amorphous SiO2 with 4.1 OH per nm², surface O atom (bonded to H and Si, and to Hf of the adsorbate; 0.6 Å below the adsorbate-free surface's top heavy atom) beside intact adsorbed Hf(OEt)4, coverage 0.34 per nm² by r2SCAN ΔSCF on r2SCAN+rVV10 geometries (remark: its lab check passed, but had no case like this; one small patch, and a learned potential made the glass; the surface is metastable, as it has a lower form; at best metastable, as a reacted form is lower) -> O 1s BE (vs. E_vac of the adsorbate-free surface, one-point calibration to experiment) 539.40 eV, O 1s relative binding energy (substrate line set to zero) 1.19 eV, O 1s initial-state shift vs. the substrate line 0.92 eV, core-hole screening contribution to the O 1s BE shift relative to the substrate signal 0.27 eV